oxygen vacancy in amorphous InGaZnO4 (cooling rate 3 K/ps), 168-atom sample no. 6
functional: DD-PBE0 + transition-state theory with r²SCAN prefactors
remark: a learned potential made the glass; not checked against measurements
Arrhenius activation energy of the defect diffusivity (q = +2, 100–400 °C): 1.47 eV
log D0 (base 10, D0 in cm²/s) from the Arrhenius relation D = D0 exp(-Ea/kT), q = +2, 100 to 400 °C: -1.4

a 3-atom Sn cluster on α-cristobalite SiO2(101) with 4.9 F per nm², lowest flat-lying form
functional: r²SCAN+rVV10
shortest intracluster Sn–Sn distance: 2.84 Å
shortest distance to a surface F atom: 3.57 Å
cluster net charge from Bader analysis: 0.11 e
net Hirshfeld spin moment of the cluster: 1.9 Bohr magnetons
E_adh (vs. isolated cluster at its as-adsorbed geometry, positive if bound): 0.36 eV

yttrium nickel silicide YNi2Si2 (space group I4/mmm), r2SCAN structure
functional: r²SCAN + Boltzmann transport with a constant mean free path
remark: this method missed its lab check; the mean Hall coefficient's sign depends on the scattering that is assumed; the bands' parts of the mean Hall coefficient nearly cancel, so unequal scattering could change even its sign
ordinary low-field Hall coefficient RH for B ∥ a at 295 K (negative for electrons): 0.480 ×10⁻¹⁰ m³/C
low-field ordinary RH (295 K, H ∥ c): -1.20 ×10⁻¹⁰ m³/C
direction-averaged ordinary low-field Hall coefficient RH at 295 K (negative for electrons): -0.079 ×10⁻¹⁰ m³/C

a free-standing (001) film of 6 cation layers cut from tetragonal (P42/nmc) Hf0.5Zr0.5O2, indexed on a 3.6 × 3.6 × 5.2 Å cell, Hf and Zr in alternate planes, at +1.5% biaxial strain, bare, held to its symmetry
functional: HSE06 on r²SCAN+rVV10 geometries
remark: not checked against measurements; keeps its phase only while its symmetry is held; the k-mesh can miss a band edge
ionization energy averaged over both surfaces: 8.14 eV
electron affinity referenced to the mean vacuum level of the two surfaces: 3.09 eV
calculated bandgap (counting any surface states): 5.05 eV